wurtzite indium monophosphide, (112̄0) surface, 8.3 Å thick | DFT (r2SCAN) | ionization energy: 5.6 eV; vs lab value: InP (F-43m): ionisation energy = 5.7 eV (photoemission threshold)
TaTe4 (space group P4/mcc) | DFT (LDA) | E_f: -0.2 eV per atom
monoclinic CoC₂N₂S₂ (space group C2/m, no. 12) | r²SCAN+rVV10 | E_f: 0.1 eV per atom; vs lab value: formation enthalpy = 24.2 kcal/mol, or 0.15 eV/atom (298 K, thiocyanate)
Au5Ag (space group C2/m), (110) surface, 8.2 Å film | DFT (PBEsol) | mean nearest-neighbour distance: 2.763 Å | distance between the top and bottom atomic planes of the slab: 6.934 Å | closest atom–atom distance: 2.740 Å
2H-stannic sulfide, ultrathin sheet, 4L | DFT (LDA) | calculated lowest direct bandgap: 1.510 eV; vs lab value: bulk SnS2 (CdI2 type (C6), P-3m1): smallest direct gap = 2.88 eV (direct transition, optical absorption)
rutile germanium oxide, (1 0 0) surface, 11.2 Å thick | HSE06@PBE | E_vac − E_CBM: 6.3 eV
AgSc, film, in (110) orientation,, roughly 7 Å in thickness, outermost Sc sites occupied by Zn | DFT (PBEsol) | mean nearest-neighbour distance: 2.724 Å | separation of the outermost nuclei along the surface normal: 4.472 Å | distance from a substituted site to the nearest host atom in the film: 2.643 Å
monoclinic Co₂GeSi (space group P2₁, no. 4) | MACE-MPA-0 (machine-learned potential) | mean atomic volume: 12 Å3/atom
trigonal BeZnO₂ (space group P3m1, no. 156), boron replacing beryllium, 1-in-9 replacement | LDA+U | calculated largest spacing between adjacent energy levels near the Fermi level: 2.013 eV | calculated HOMO-LUMO gap: 0.000 eV
trigonal WMoAl₁₀ (space group P312, no. 149) | DFT (PBEsol) | DOS within ~0.4 eV of EF: 0.192 states/eV per atom
tetragonal hafnium titanate (HfTiO₄) (space group I4̄m2, no. 119), (1 0 0) surface, 5.8 Å thick | hybrid DFT (HSE06) | E_vac − E_CBM: 3.5 eV
CuAu-ordered Ga₂PAs, mercury replacing gallium, 12.5% Hg doping | DFT (r2SCAN) | a-axis lattice constant: 3.959 Å | unit-cell parameter c: 5.617 Å | average nearest-neighbor distance at the 4-coordinate dopant site: 2.521 Å | relative variation of the volume per atom: 2.566 %